Task: estimate the DFT-r2SCAN result for the (110) surface of Sc3Rh2Al in P4/mmm (6.8 Å film).
Answer: work function 4.01 eV

Task: estimate the WC result for the (110) surface of Y3AgZn2 in P4/mmm (10.0 Å film).
Answer: work function 2.71 eV

Q: What does DFT-r2SCAN give for a neutral Ti interstitial (Ti(i)) in BaTiAs2O8 in P-3 (36-atom cell, from the pure elements) (remark: doubtful)?
A: The formation enthalpy is -2.49 eV.

As measured, undoped ZnGeAs2 (I-42d) has a band gap of 1.15 eV.
Task: estimate the HSEsol result for Be substituting for Zn (Be(Zn)) in chalcopyrite zinc germanium diarsenide in I-42d (1 in 8).
Answer: theoretical maximum gap around the Fermi energy 1.095 eV and theoretical occupied-unoccupied gap 1.095 eV

Q: What does PET-MAD-S 1.6+D3(BJ) (machine-learned potential) give for the neutral Cu interstitial (Cu(i)) in Li2CaThTe4 in P2/m (32-atom cell, from the pure elements)?
A: The formation enthalpy is 0.58 eV.

Task: estimate the DFT-PBEsol result for TaSe4 in P4/mcc.
Answer: density of states within about 0.2 eV of the Fermi energy 0.253 states/eV per atom

Task: estimate the DFT-r2SCAN result for a neutral O interstitial (O(i)) in Ba2CuTeO6 in I4/mmm (30-atom cell, from the pure elements) (remark: doubtful: it includes the strain energy of another functional's geometry).
Answer: formation enthalpy 1.92 eV

Q: What does DFT-r2SCAN give for MoW2FeS4 in P-1?
A: The mass per unit volume is 7.891 g/cm^3, the ⟨dNN⟩ is 2.410 Å, the a is 6.486 Å, the lattice constant b is 6.509 Å, the c is 6.555 Å and the average distance from Mo to its 9 nearest neighbors is 2.591 Å.